Computed values

When an O vacancy with added S near the interface of amorphous Al2O3 on β-Ga2O3(-201) (at a depth of 1.1 Å in amorphous Al2O3 from interface 1) is calculated with HSE06 (remark: one site in one model; a metastable level; includes a wider rearrangement of the stack; this method missed its lab check), the (+2/+1) defect level above EV of β-Ga2O3 is 2.58 eV.
We ran r2SCAN on interstitial hydrogen near the interface of amorphous SiO2 on (-201) β-Ga2O3 (5.2 Å into the β-Ga2O3 from interface 1, bonded to 1 O at charge +1, bonded to 1 Ga at charge -1) (remark: one site in one model; one charge is only metastable; the H stays a proton, with its electrons on the stack's own atoms; its depth differs with its charge; the same calculation in HSE06 missed its lab check) and found that its (+1/0) defect level above EV of β-Ga2O3 is 3.95 eV.